Computed values

## CrP2O7 [P2_1, #4]
DFT-HSE06 results
electronic dielectric constant: 3.63
refractive index (RI): 1.90
n_max − n_min: 0.252
reflectance R (hν < E_g): 0.097
high-frequency polarizability α_∞: 13.8 Å³ per formula unit

## Mn2FeTaO6 [R3]
r²SCAN+U and HSE06 results
electronic dielectric constant: 5.03
lattice contribution to the static dielectric constant: 20.6
refractive index (RI): 2.24
n_max − n_min: 0.082
reflectance R (hν < E_g): 0.147
high-frequency polarizability α_∞: 15.3 Å³ per formula unit